DFT results

Compound	Space group	System	Theory	Remark	Result
Sn2InAu9	P2, monoclinic	+1.2% equibiaxial strain in (001)	r2SCAN meta-GGA	-	average DOS within approximately ±0.4 eV of the Fermi level 0.297 states/eV per atom; average in-plane normal stress (+ tensile, − compressive) 0.951 GPa
cubic BaPbO3	Pm-3m	-	DFT (PBEsol)	-	Voigt–Reuss–Hill shear modulus 66.36 GPa; modulus of elasticity (Hill average) 166.6 GPa; C11 227.1 GPa; C12 56.60 GPa; C44 56.08 GPa; Hill-averaged Poisson ratio 0.255
SnCdCu2Te4	I-42m, tetragonal	+1.2% equibiaxial strain in (001)	PET-OMAD-S (machine-learned potential)	-	strain-induced change in total energy 1.199 meV/atom; average in-plane normal stress (+ tensile, − compressive) 0.552 GPa
WTaC2	P3m1, trigonal	-2.4% [1-100] uniaxial strain	r2SCAN meta-GGA	-	average DOS within approximately ±0.2 eV of the Fermi level 0.574 states/eV per atom; mean carrier speed at the Fermi energy 3.483 10⁵ m/s; axial stress under uniaxial loading (tensile positive) -2.175 GPa
AlB3N4	Imm2	-	GFN1-xTB (tight binding)	doubtful: it relaxed to a cell whose proportions differ from the given one's by over 8%	hole effective mass m_h* harmonically averaged over directions 1.358 m_0
TiZrSi2	Pmmm, orthorhombic	P = 6 GPa	DFT (PBEsol)	-	length of lattice vector a 3.729 Å; lattice constant b 3.831 Å; unit-cell edge length c 4.244 Å; mass per unit volume 5.347 g/cc; average nearest-neighbour interatomic distance 2.673 Å; minimum distance from Zr to its nearest neighbors 2.673 Å
VTiO4	Pc, monoclinic	+2.25% equibiaxial strain in (001)	PET-OMat-S (machine-learned potential)	-	mean atomic volume 10.9 Å³/atom
CuNa2Si2O6	P21/c, monoclinic	-	DFT (PBE)	-	heat of formation -2.13 eV/atom
BaSr2Ti3O9	P4/mmm	-	DFT (PBE)	-	calculated bandgap energy 1.84 eV
B2 OsHf	-	-1% equibiaxial strain in (111)	rev-vdW-DF2	-	average DOS within approximately ±0.2 eV of the Fermi level 0.142 states/eV per atom; strain-induced change in total energy 4.377 meV/atom; average in-plane normal stress (+ tensile, − compressive) -4.224 GPa
CaSbCl	Fmmm, orthorhombic	-	PET-MAD-S 1.6 (machine-learned potential)	-	mean atomic volume 27.3 Å³/atom
C3Si	P-4m2	+2% biaxial strain in the (001) plane, other dimensions held	rSCAN	-	strain-induced change in total energy 12.96 meV/atom; average in-plane normal stress (+ tensile, − compressive) 12.66 GPa